First-principles data

| Compound | System | Functional | Remark | net Bader charge of the tungsten atom in the ground state [e] | net Bader charge of the core-ionized tungsten atom, core-hole charge included [e] | Difference between the highest and lowest initial-state W 4f7/2 shifts of like atoms [eV] |
|---|---|---|---|---|---|---|
| bare (110)-oriented tungsten surface | surface W atom (bonded to H and 10 W, and to Ge of the adsorbate; level with the adsorbate-free surface's top heavy atom; one of 3 alike) beside reacted GeH4 (split into GeH (on W) and 3 × H (on W)), coverage 0.88 × 10¹⁴ cm⁻² | r2SCAN on r2SCAN+rVV10 geometries | other products may be lower | 0.16 | -0.45 | 0.13 |